DFT results

ordered Ga0.5Al0.5N (P3m1, trigonal), (11-20) plane strained biaxially by -1%; SevenNet-0 (machine-learned potential); volume 11.0 Å³ per atom